Simulation summary

We ran r²SCAN on substitutional zirconium on the zinc site (Zr_Zn) in MgSe4Zn3 (P-43m) (chemically ordered alloy) and found that its d_min(Zr–Se), q = +1 is 2.62 Å, its displacement of Zr from the lattice site in charge state +1 is 0.02 Å, its d_min(Zr–Se), q = 0 is 2.68 Å and its displacement of Zr from the lattice site in charge state 0 is 0.02 Å.